Crystal, Symmetry, System, Method, Remark, Result
cubic InP, #216, "boron on the indium site (B_In), growth conditions chosen to minimise the dopant's formation energy, chemical potentials of -0.28 eV (B) and 0 eV (In) referenced to the elements", r2SCAN+rVV10 with HSE06 band edges, not checked against measurements, formation energy at the VBM for charge state 0 2.04 eV; formation energy at the VBM for charge state -1 3.92 eV; formation energy (EF = Eg/2) 2.04 eV
"methylated amorphous SiO2 (a model of SiOCH), with 2.8 Si-CH3 and 1.4 OH per nm²", -, "reaction O-[C4H12NSi]* + Ru(EtCp)2 → O-Ru(EtCp)* + [C4H12NSi]EtCp (Ru(EtCp)2 = bis(ethylcyclopentadienyl)ruthenium) at a full inhibitor layer of bis(dimethylamino)dimethylsilane (bound by SiMe2(NMe2)2 + H* → SiC4H12N* + C2H7N; 0.7 per nm²), 1.45 nm² cell", optB88-vdW//r2SCAN+rVV10, not checked against measurements; one patch of a glass that a learned potential made; the slab may have a lower form, energy change of reaction from isolated reactants to adsorbed products 2.52 eV; reaction energy from the separated reactants to the separated products 3.40 eV
Ni(PF3)4 adsorbed on Ni/Si-terminated NiSi(010) (axes b < a < c), -, -, detailed balance with unit sticking on r2SCAN+rVV10//rev-vdW-DF2, the same calculation in rev-vdW-DF2 missed its lab check on binding energies; the surface itself rearranges, lg(k_des/s⁻¹) at T = 200 °C 12.2; lg(k_des/s⁻¹) at T = 300 °C 13.1; lg(k_des/s⁻¹) at T = 400 °C 13.6
aqueous half-reaction [Ru(NH3)5(H2O)]³⁺ + e⁻ ⇌ [Ru(NH3)5(H2O)]²⁺, -, -, r2SCAN-D4/SMD//B3LYP-D4 with no outer waters and a literature proton hydration energy, the same calculation in ωB97M-V/SMD missed its lab check; the method's mean absolute error on like measurements is 0.26 V, E° vs SHE -0.03 V
zinc blende GaAs, #216, "boron–oxygen defect pair (B_Ga–O_As), charge +1, atom: Ga with 1 O at 1.99 Å and 3 As at 2.42 to 2.55 Å, 2.0 Å from the defect", r²SCAN, -, ground-state Bader charge of Ga 0.92 e; Bader charge difference Δq of Ga (defective minus pristine crystal) 0.25 e
reaction Ru(dmbd)* → Ru* + dmbd* on Ru(10-11), -, "dmbd: 2,3-dimethylbutadiene", harmonic transition-state theory on r2SCAN+rVV10//rev-vdW-DF2, the same calculation in rev-vdW-DF2 missed its lab check on barriers; an earlier saddle may be higher, "200 °C forward rate constant, log10(k/s⁻¹) 7.4; 300 °C forward rate constant, log10(k/s⁻¹) 8.3; 400 °C forward rate constant, log10(k/s⁻¹) 8.8; 300 °C reverse rate constant per site at unit coverages, log10(k/s⁻¹) 6.8"
low-k organosilicate glass (SiCOH) with a 1:1 CH3:Si ratio (Si22C22O33H66 supercell), -, "reaction Si-CH3 + H2 → Si-H + CH4 of one molecule with one Si-CH3 bond, typical-bond average, N = 3", rev-vdW-DF2 on r2SCAN+rVV10 geometries, the same calculation in r2SCAN+rVV10 missed its lab check on reaction energies; the glass is a bond-switching model, "reaction energy ΔE (from the isolated molecule and bare glass, byproduct released as gas, negative if favorable) -0.03 eV"
cassiterite (SnO2), -, fluorine in an interstitial position (F_i), r²SCAN, the guest may have taken a host atom's site; this charge state isn't settled, "closest fluorine–tin distance, charge state +2 2.12 Å"
bare W(110), -, "reaction Hf(NMe2)4 → Hf(NMe2)3* + NMe2* (Hf(NMe2)4 = tetrakis(dimethylamido)hafnium) at a full inhibitor layer of 1,3-dimethylimidazol-2-ylidene (bound by IMe → C5H7N2* + ½ H2; 3.4 per nm²), less one molecule per cell,, 1.48 nm² cell", rev-vdW-DF2//r2SCAN+rVV10, not checked against measurements, "transition-state level, with the zero of energy at the separated reactants 1.20 eV; reaction barrier from the adsorbed state 2.05 eV; increase in TS energy caused by the inhibitor, relative to the uninhibited surface, each at its best site 4.20 eV; energy change of reaction from isolated reactants to adsorbed products 0.84 eV"
β-Si3N4, #176, "carbon–oxygen defect pair (C_N–O_i), charge 0, spin 1/2, on the N site with 3 Si at a mean 1.74 Å, about Cs symmetry, nucleus: N with 3 Si at 1.72 to 1.74 Å, 4.01 Å from the atom with the most spin, mean of 2 alike", PBEsol on HSE06 geometries, -, isotropic hyperfine parameter A_iso of ¹⁴N 1.14 MHz; ¹⁴N anisotropic hyperfine constant b (A∥ = a + 2b) 1.76 MHz; CQ(¹⁴N) -1.91 MHz; Voronoi spin population of the atom 0.032 electrons
Al(C2H5)2(acac) fragment on mixed-terminated (Al/Co) CoAl(110), -, acac: acetylacetonate, optB88-vdW//rev-vdW-DF2, the same calculation in rev-vdW-DF2 missed its lab check on binding energies; the program warned about an electronic state, Gibbs free energy change on adsorption (harmonic) at 200 °C and 10 Pa -0.30 eV; Gibbs free energy change on adsorption (harmonic) at 300 °C and 10 Pa 0.05 eV; Gibbs free energy change on adsorption (harmonic) at 400 °C and 10 Pa 0.40 eV
a-InGaZnO4 at a low density of 5.24 g/cm³, -, "In atom (with a share of the trapped electrons; neighbours O at 2.10, 2.13 and 2.25 Å; nearest metal In at 3.03 Å; 3.24 Å from the defect) at an O vacancy holding one H (charge -1; as H on metal; the missing O was bonded to 2 Ga and 2 Zn; nearest metals Ga at 1.8 Å, Zn at 2.5 Å, Ga at 2.9 Å, In at 3.3 Å and Zn at 3.5 Å)", LAK ΔSCF on r2SCAN geometries, "not checked against measurements; a learned potential made the glass; it may ionize in a larger cell; metals trap two of the electrons, and in HSE06 such forms are almost never as stable as charge +1; includes a lasting rearrangement of the glass; without the cell's charged background, about 0.2 eV higher per unit of positive charge", ΔEB(In 3d) with respect to the pristine-film In average -1.04 eV
amorphous In-Ga-Zn oxide (In:Ga:Zn = 1:3:2), -, "O atom (bonded to 1 In, 1 Ga and 1 Zn at 1.84 to 2.13 Å), defect-free, quenched sample 1", HSE06 on r2SCAN geometries, such values missed their lab check; a learned potential made the glass, ¹⁷O quadrupolar coupling constant C_Q 3.56 MHz
additional Ru atom in carbon-doped oxide (SiCOH) with one methyl per Si atom, -, "charge state 0, averaged over the lowest-energy site in each cell", r²SCAN, the glass is a bond-switching model, Bader charge on the Ru atom 0.10 e; total magnetisation 0 μ_B
second transition state in the aqueous cleavage of the P-O bond of PO(OH)2-OSi(OH)3 (a cluster model of phosphosilicate glass) by acid hydrolysis with H3O⁺, -, "3 further explicit waters, etchant at 1 mol/L, associative path; at this point: P-O breaks and 2 H transfers", B3LYP-D4/C-PCM, -, P-O bond distance (bond to the leaving group) 2.014 Å; modulus of the imaginary frequency ωi 314 1/cm
isolated neutral Cr–Sr diatomic system, -, "lowest electronic state found, relative to the separated-atom limit", scalar-relativistic Hartree-Fock, not checked against measurements, interaction energy at a separation of 2 Å 4.874 eV; interaction energy at a separation of 2.2 Å 2.996 eV; interaction energy at a separation of 2.4 Å 1.919 eV; interaction energy at a separation of 2.6 Å 1.251 eV; interaction energy at a separation of 2.8 Å 0.744 eV
interstitial O2 in amorphous In-Zn-O (In:Zn = 1:3), -, "cavity-adjacent position occupied in the 0 charge state by spin-triplet O2, with a 2.47 Å Zn–O bond and the second O uncoordinated by metal", HISS, "a learned potential made the glass; not checked against measurements, and a related check on crystals missed; one site in one model", charge-state transition level (0/-1) under the CBM 0.99 eV
adsorbed cyclo[CH2CH2CH2CHCH] on the Si-terminated TaSi2(10-12) surface, -, -, rev-vdW-DF2, -, closest C(ads)–Si(surf) contact 1.92 Å; closest C(ads)–Ta(surf) contact 2.77 Å; closest H(ads)–Ta(surf) contact 2.13 Å; length of the longest C-C bond within the adsorbed species 1.56 Å; internal C-H bond length of the adsorbate 1.15 Å
amorphous In-Ga-Zn oxide (In:Ga:Zn = 2:2:1), -, "In atom (with a share of the trapped electrons; neighbours O at 2.15, 2.17, 2.20 and 2.34 Å; nearest metal In at 2.85 Å; 2.62 Å from the defect) at interstitial H (charge -1; as a hydroxyl; nearest metals Ga at 2.4 Å, In at 2.6 Å, In at 2.6 Å, In at 2.6 Å and In at 2.9 Å)", HSE06 on r2SCAN geometries, "such values missed their lab check, which had only other elements; a learned potential made the glass; it may ionize in a larger cell; metals trap two of the electrons, and in HSE06 such forms are almost never as stable as charge +1", ¹¹⁵In NMR quadrupolar coupling parameter C_Q 148 MHz; asymmetry ηQ of the quadrupole coupling tensor 0.27
amorphous MoO3 with 4.1 OH per nm² (a model of molybdenum's native oxide), -, "reaction O-H* + HfCpCl3 → O-Hf(C5H5)Cl2* + HCl (HfCpCl3 = trichloro(cyclopentadienyl)hafnium), 1.46 nm² cell, gas at 10 Pa", transition-state theory on HSE06-D3(BJ)//r2SCAN+rVV10, not checked against measurements; one patch of a glass that a learned potential made, activation energy from the local Arrhenius slope for gaseous product desorption at 250 °C 0.52 eV; log10(k_des/s⁻¹) of the gaseous product at 250 °C 11.0
F_O defect in a-In-Ga-Zn-O with a cation ratio of In:Ga:Zn = 1:1:2, -, "O position, pre-defect bond distances (Å): 1.92 (Ga), 1.94 (Zn), 2.03 (Zn), 2.20 (In)", DD-PBE0, "a learned potential made the glass; not checked against measurements; one site in one model; the ion has left its site, so it's more like an interstitial near a neutral vacancy; includes a lasting rearrangement of the glass", charge-state transition level (+1/-1) under the CBM -0.32 eV
hydroxylated (-111) face of monoclinic-phase HfO2 bearing 2.3 terminal and 2.3 bridging OH groups per square nanometer, -, "C atom (in C12H15HfO; bonded to H, 2 C and Hf; one of 8 alike) of the adsorbed product of the step O-Hf(MeCp)2(OMe)* + H2O → O-Hf(MeCp)2(OH)* + MeOH (earlier: Hf(MeCp)2Me(OMe) binds at O-H and loses Me as CH4), surface coverage 0.76 nm⁻²", r2SCAN+rVV10, the product may have lower forms, carbon–hydrogen bond length 1.08 Å; minimum C–C bond length 1.41 Å; upper end of the C–C bond-length range 1.42 Å; carbon–hafnium bond length 2.55 Å; vertical position with respect to the top non-H surface atom prior to adsorption 3.5 Å
gaseous SeF3, -, name: selenium trifluoride, ωB97M-V without VV10//ωB97X-D3(BJ), not checked against measurements, mean static electronic polarisability 4.75 Å^3
gaseous SiHFClBr⁻, -, "doublet, anion of: bromochlorofluorosilane", ωB97X-D3(BJ), -, Hirshfeld Nα − Nβ for the H atom 0.04; Hirshfeld Nα − Nβ for the F atom 0.03; Hirshfeld Nα − Nβ for the Cl atom 0.16; Hirshfeld Nα − Nβ for the Br atom 0.20
amorphous In-Ga-Zn oxide (In:Ga:Zn = 1:2:1), -, "Zn atom (bonded to 4 O; 2.79 Å from the defect) at interstitial H (charge +1; as a hydroxyl; nearest metals Ga at 2.4 Å, Ga at 2.4 Å, Zn at 2.4 Å, Ga at 2.7 Å and Zn at 2.8 Å)", r²SCAN, such values missed their lab check; a learned potential made the glass, ⁶⁷Zn NQCC (C_Q) -14.6 MHz; asymmetry ηQ of the quadrupole coupling tensor 0.15
"In-Ga-Zn oxide (amorphous, 2:1:1 metal atomic ratio)", -, "O atom (bonded to 3 In and 1 Ga; 3.45 Å from the defect) at interstitial H (charge -1; as H on metal; nearest metals In at 1.8 Å, Zn at 2.0 Å, In at 2.8 Å, In at 2.9 Å and Ga at 2.9 Å)", r²SCAN, "not checked against measurements; a learned potential made the glass; usually not the lowest form at this charge; without the cell's charged background, about 0.2 eV higher per unit of positive charge; with the core hole its sign may differ", "initial-state O 1s core-level shift (CLS) from the mean O binding energy in the defect-free film 0.12 eV; initial-state contribution to the O 1s binding energy shift, referenced to the same atom with no defect present -0.02 eV"
amorphous Al2O3 with 7.2 F per nm², -, "surface Al atom (bonded to 3 O and F, and to Cl of the adsorbate; 3.0 Å below the adsorbate-free surface's top heavy atom) beside reacted HfCl4 (split into Cl3Hf (on F and O) and Cl (on Al)), coverage 0.90 per nm²", r2SCAN+rVV10, "one small patch, and a learned potential made the glass; the surface is metastable, as it has a lower form; other products may be lower", d_min(Al–O) 1.76 Å; maximum bond distance r_max(Al–O) 1.83 Å; aluminum–fluorine bond length 1.94 Å; surface–adsorbate Al–Cl bond length 2.25 Å
Si(111) with 100% of its topmost atoms present as Si–H (one H each), -, "band of the torsion of CH3 bonded to C (mixed with the Hf-N stretch of N bonded to two C and Hf; torsion of CH3 bonded to N; one mode per cell) at the reacting site after the step Si-H* + Hf(NEtMe)4 → Si-Hf(NEtMe)3* + HNEtMe, cell area 1.2 nm²", r2SCAN+rVV10, "not checked against measurements; this method's intensities are noisy on Si and Ge, and weak ones by twofold or more; the product may have lower forms", IR intensity per cell from the dynamic dipole normal to the surface 0.2 km/mol
subsurface interstitial C under the Co/Si-terminated CoSi2(110) surface, -, "1.2 C atoms/nm², most stable site up to 2.15 Å deep", RPBE on rescaled rev-vdW-DF2 geometries, the same calculation in rev-vdW-DF2 missed its lab check on pure metals, "absorption energy E_abs (C from gaseous CH4 minus 2 H2, negative values exothermic) 3.18 eV; relative energy vs. surface C 0.54 eV"
Ti(HCl)(NH)Cl* dissociation into Ti(NH)Cl* and HCl* on the N/Ti-terminated TiN(100) surface, -, -, harmonic transition-state theory on r2SCAN+rVV10//rev-vdW-DF2, the same calculation in rev-vdW-DF2 missed its lab check on barriers; freeing the products takes more than this barrier; a reactant or product has no intact minimum, "200 °C forward rate constant, log10(k/s⁻¹) 12.1; 300 °C forward rate constant, log10(k/s⁻¹) 12.2; 400 °C forward rate constant, log10(k/s⁻¹) 12.2"
t-phase ZrO2 (space group P42/nmc), -, "epitaxially strained to the (111) plane of the polar phase at -3% biaxial strain, in its own lowest-energy orientation", DFT-LDA, the same calculation in r2SCAN+rVV10 missed its lab check, "mean static dielectric constant at fixed strain 29.7; clamped out-of-plane static dielectric constant, with the fourfold axis tilted about 55° from the normal 32.6; lowest principal low-frequency permittivity at constant strain, electronic plus ionic 18.7; intermediate principal static dielectric constant at constant strain 33.4; highest principal static relative permittivity at constant strain 37.1"
H/Si0.5Ge0.5(100)-(2×1) at a coverage of one H on each dimer atom, -, "etch step (*Ge)(*GeH)(*Si)SiH + H2O(g) → (*GeH)(*Si)SiH(OH) + *GeH (H2O breaking the Si-Ge back bond), reacting Si initially bonded to H (1.49 Å), Si (2.36 Å), Ge (2.40 Å) and Ge (2.45 Å), breaking the 2.40 Å bond, cell area 1.22 nm²", rev-vdW-DF2//r2SCAN+rVV10, not checked against measurements; one random arrangement of the alloy, energy change on adsorption of the intact reactant (negative if bound) -0.23 eV; E_rxn (product minus isolated reactants) 0.14 eV; ΔEr for the best of the sites examined (separated reactants to product) 0.10 eV